Calculated properties

| Compound | Space group | Method | Total magnetic moment per atom [μB per atom] |
|---|---|---|---|
| Cd2CuAs2O8 | P-1 | mTASK | 0.1 |
| V2HfO | Cmmm | SOGGA | 0.1 |